We ran GLLB-SC on AlCdSiN3 (#4) (+3% (100) biaxial strain, out-of-plane dimension fixed) and found that its theoretical band gap is 3.13 eV.

We ran PBEsol on Al6ZnSr2 (#12) and found that its elastic Debye temperature is 376.4 K.

When HgZn2S3 (P63mc) is calculated with PBEsol, the theoretical band gap is 0.70 eV.

We ran LDA on CdSiPBi (#24) and found that its formation energy is 0.10 eV/atom.

When Sr3CaO4 (Pm-3m) (-0.5% uniaxial strain along [001]) is calculated with HSE06, the theoretical band gap is 4.81 eV.

When Ca2SeF2 (#139) is calculated with PBEsol (remark: doubtful: it relaxed to a cell whose proportions differ from the given one's by over 8%), the theoretical band gap is 2.69 eV.

We ran HSE06 on CuAgCa2As2 (#187) and found that its volume is 21.5 Å³/atom.

When InRbSe (#63) (+2% uniaxial deformation along [010], cell otherwise fixed) is calculated with r²SCAN, the mean distance to the nearest neighbour is 3.008 Å, the shortest distance from Rb to its first shell of neighbours is 3.475 Å and the longest distance from Rb to its first shell of neighbours is 4.436 Å.

When Ga2Te3 (#109) is calculated with r²SCAN, the lowest optical phonon at the zone centre (negative if imaginary) is 33.58 cm⁻¹, the mean electronic relative permittivity is 7.013 and the long-wavelength refractive index (mean over directions) is 2.648.

We ran HSE06 on ScZrPSe (R3m) (remark: doubtful: it includes the strain energy of another functional's geometry) and found that its formation energy is -1.64 eV/atom.

We ran WC on Ca2MgNAs (P4/mmm) and found that its formation energy is -1.04 eV/atom.

We ran HSE12s on CuAg2Mg (#139) (under biaxial strain of +1.2% in the (110) plane) and found that its theoretical band gap is 0.00 eV.

When Pb3MgS3Se (R3m) is calculated with mBJ, the theoretical smallest direct gap is 1.415 eV.

When La2CdSiO6 (#148) is calculated with r²SCAN, the theoretical smallest direct gap is 4.786 eV.

We ran LDA on Cu2AgPd3 (#123) and found that its formation energy is -0.07 eV/atom.

When BAlPSb (R3m) is calculated with HSE06, the theoretical smallest direct gap is 2.182 eV and the hole mass (harmonic mean over directions) is 0.245 m_e.

We ran r2SCAN+SOC on In2Hf (#123) and found that its volume is 23.4 Å³/atom.

We ran MACE-MPA-0 (machine-learned potential) on MgPdCuSi (F-43m) and found that its lowest optical phonon at the zone centre (negative if imaginary) is 82.39 cm⁻¹.

When In4Ni (#221) is calculated with r²SCAN, the density is 7.045 g/cm³, the mean distance to the nearest neighbour is 2.686 Å, the lattice constant a is 4.961 Å and the mean distance from the Ni site to its 6 nearest neighbours is 2.480 Å.

We ran PBEsol on AlGaHgTe2Se2 (#5) (remark: doubtful) and found that its static dielectric constant is 13.6.

When IrAsS (Pca21) is calculated with PBEsol, the static dielectric constant is 19.2.

In experiments on unstrained BeO (bromellite, P63mc), the highest zone-centre phonon is 1097 cm⁻¹ (Raman). We ran PBEsol on wurtzite BeO (#186) (uniaxial strain ∥ [1-100]: +1%) (remark: without LO-TO splitting) and found that its highest zone-center phonon is 867 cm-1.

When Nb2Tl (I4/mmm) is calculated with SevenNet-0 (machine-learned potential) (remark: without LO-TO splitting), the highest zone-center phonon is 157 cm-1.

When In2WTi5 (#139) is calculated with PET-OMat-S (machine-learned potential) (remark: without LO-TO splitting), the highest zone-center phonon is 243 cm-1.

We ran PBEsol on NbInGa (Cmcm) and found that its lowest optical phonon at the zone centre (negative if imaginary) is 74.04 cm⁻¹.

When Sn3MgS2Se2 (#166) is calculated with PET-OMAD-S (machine-learned potential) (remark: without LO-TO splitting), the highest zone-center phonon is 254 cm-1.

We ran LDA on Mg4NiTl (I422) and found that its density of states within about 0.2 eV of the Fermi level is 0.400 states/eV per atom.

We ran PBEsol+DMFT on Mo2VZr2 (#166) (in the unit cell of Ti2VMo2) and found that its largest lasting moment of a d shell in the paramagnet is 0.216 μB, its largest instantaneous moment of a d shell is 1.862 μB and its mass enhancement of the quasiparticles is 1.106.

We ran HISS on Sn3Ge2Si3 (#156) and found that its elastic constant C33 is 167.2 GPa, its elastic constant C44 is 38.50 GPa, its Poisson's ratio (Hill average) is 0.242, its Vickers hardness (empirical estimate) is 6.399 GPa, its longitudinal speed of sound in a polycrystal is 5.117 km/s and its transverse speed of sound in a polycrystal is 2.983 km/s.

When AlCuSr2 (#160) (in the unit cell of Sr2PtAl) is calculated with r²SCAN, the density of states within about 0.2 eV of the Fermi level is 0.908 states/eV per atom and the mean Fermi velocity is 3.340 10⁵ m/s.

When Zn5Ga (#164) (in the unit cell of GaAl5) is calculated with HSE12, the density of states within about 0.2 eV of the Fermi level is 0.286 states/eV per atom.

We ran PET-OMat-S (machine-learned potential) on RuTa2N (#187) and found that its volume is 13.7 Å³/atom.